We ran WC on CdSn2Te3(100) surface in I4/mmm (6.6 Å slab) and found that its E_vac − E_F is 4.33 eV.
When an I-on-Te substitution in ordered W0.75Mo0.25Se1.5Te0.5 in Cm (1 out of 4) is calculated with TPSS, the calculated widest band gap in the vicinity of the Fermi level is 0.764 eV and the calculated HOMO-LUMO gap is 0.000 eV.
When CoGa2(001) surface in Cmcm (6.9 Å slab) is calculated with r²SCAN+rVV10, the E_surf is 1.69 J m⁻².
When Hf2AgZn2 in P4/mbm is calculated with PET-OMat-S (machine-learned potential), the lowest Γ-point phonon frequency excluding acoustic modes (imaginary reported as negative) is 58.61 1/cm.